D022 VNi3, (100) face, thickness t = 3.5 Å / r2SCAN / work function 4.9 eV
HfZrAl6 (space group No. 107), (100) face, thickness t = 4.0 Å / PBE / work function 4.2 eV
CoFe (space group Cmmm), (010) surface, 16.0 Å film / RPBE / work function 4.5 eV
Ta2PdSe6 (space group No. 12), atomically thin sheet, 2L / vdW-DF-cx / work function 5.3 eV
hexagonal diamond Sn, (0001) face, 7.7 Å slab, dangling bonds saturated with H / LDA / work function 4.8 eV
Mo6C5 (space group No. 12), (110) face, thickness t = 4.4 Å / PBEsol / work function 4.0 eV
GeSb2Te4, In substituting for Ge in a sheet, 1 in 4 / PBEsol / work function 4.5 eV
α-Ti (space group No. 194), (0001) face, thickness t = 11.5 Å / LDA / work function 4.7 eV [expt.: work function = 4.45 eV (hcp, (0001) face)]
Hf4CN (space group No. 65), (100) face, thickness t = 15.2 Å / PBEsol / work function 3.2 eV
Ag3Ge (space group No. 187), (11-20) face, thickness t = 4.3 Å / PBE / work function 4.3 eV
GaAlSb2 (space group No. 8), (010) face, thickness t = 5.6 Å / r2SCAN / work function 4.4 eV
PdTe2, (10-10) slab, approximately 11 Å thick / PBEsol / work function 4.9 eV